formula & space group & system & method & computed electronic band gap [eV] \\
\hline
AgPt$_{2}$Zn(110) surface & P4/mmm, tetragonal & slab thickness = 4.0 Å & GGA-PBEsol & 0.00 \\